HSE06 + spin-orbit coupling predicts that holes in GaAl3N4 (Pmn21) has a Seebeck coefficient at 600 K (doping 1e+18 per cm³) of 681 μV/K, a Seebeck coefficient at 600 K (doping 1e+19 per cm³) of 484 μV/K, a Seebeck coefficient at 600 K (doping 1e+20 per cm³) of 295 μV/K and a Seebeck coefficient at 600 K (doping 1e+21 per cm³) of 153 μV/K.

r2SCAN+U+rVV10 predicts that O1-CoO2 (P-3m1, no. 164) has a net moment of 0.00 μB/atom.

r2SCAN + spin-orbit coupling gives hole carriers in zircon-type VSmO4 a Seebeck coefficient at 900 K (doping 1e+18 per cm³) of 886 μV/K, a Seebeck coefficient at 900 K (doping 1e+19 per cm³) of 688 μV/K, a Seebeck coefficient at 900 K (doping 1e+20 per cm³) of 490 μV/K and a Seebeck coefficient at 900 K (doping 1e+21 per cm³) of 292 μV/K.

r2SCAN meta-GGA predicts that YLuO3 (P63/mmc, no. 194) has a calculated least direct gap of 3.66 eV.

r2SCAN meta-GGA gives BaMg3(P2O7)2 (P21/c) (at 300 K) a frequency below which heat is carried in 100 nm grains (50%) of 65 cm-1 and a frequency below which heat is carried in 100 nm grains (90%) of 240 cm-1.

HSE06 + spin-orbit coupling predicts that electrons as charge carriers in NbScS4 (C2/m, no. 12) has a Seebeck coefficient at 300 K (doping 1e+18 per cm³) of -423 μV/K, a Seebeck coefficient at 300 K (doping 1e+19 per cm³) of -242 μV/K, a Seebeck coefficient at 300 K (doping 1e+20 per cm³) of -115 μV/K and a Seebeck coefficient at 300 K (doping 1e+21 per cm³) of -40 μV/K.

r2SCAN meta-GGA predicts that La6BiO12 (R-3) (remark: In frozen waves, with the same functional and other k-points, the mode nearest to the one at 80 cm⁻¹ lies at 90, so that frequency is doubtful) has a highest mode slope of 7.2 cm-1/GPa, a highest mode Gruneisen parameter of 1.63, a least Gruneisen parameter of modes from 50 cm-1 of 0.6 and a bulk modulus of 128 GPa.

r2SCAN+U gives Co2LiO4 (P2/m, no. 10) (at 600 K) a cubic forces at classical thermal displacements percent of harmonic of 19, a four phonon percent of heat carrying phonons scattering of 30 and a tunnelling percent of conductivity of 8.